Calculated properties

formula; space group; case; functional; ionization energy [eV]
BaMgF4(100) slab; Cmcm, #63; BaMgF4-terminated, with BaMgF4 beneath, from the bulk band edges; HSE06; 8.33
BaMn2F6(10-10) slab; P-31m, #162; terminated by 2 F, with Mn beneath, from the bulk band edges; r²SCAN+U; 5.60
α-quartz-type GaAsO4(10-11) slab; P3_121, #152; terminated by a half layer of Ga, with GaO beneath, from the bulk band edges; r²SCAN; 9.25
Ti3Pt4Bi2Sb2; I-42m; (001) surface, ending in half a plane of Pt over Sb, from the bulk band edges; HSE06; 4.54